hybrid DFT (HSE06) run on Lu₂O₃, (0001) film, about 12 Å thick finished: CBM depth below vacuum = 2.28 eV
PBE+rVV10L run on Ga4TeSe3 (P2/m), sheet, 1 layer (remark: doubtful) finished: CBM depth below vacuum = 3.85 eV
r²SCAN+D4 run on InGaAsP (P3m1), (11-20) surface, 4.1 Å film finished: CBM depth below vacuum = 3.63 eV
DFT-PBEsol run on chalcopyrite CuInS₂ (110), 3.9 Å film finished: CBM depth below vacuum = 4.02 eV; vs observed: CuInS2 (chalcopyrite, I-42d): electron affinity 4.04 eV
DFT (r2SCAN) run on ZnO (110) (P4₂/mnm, no. 136), 5.9 Å film finished: CBM depth below vacuum = 4.61 eV; vs observed: ZnO (hexagonal, P63mc): electron affinity 4.57 eV
PBEsol+D3(BJ) run on BiSbSeTe₂ (C2/m, no. 12), sheet, 1 layer finished: CBM depth below vacuum = 4.22 eV
DFT (LDA) run on GaAl₃O₆ (11-20) (R-3, no. 148), 9.8 Å film finished: CBM depth below vacuum = 4.66 eV
DFT (r2SCAN) run on NaBeAs (P63/mmc), (11-20) surface, 5.7 Å film finished: CBM depth below vacuum = 3.04 eV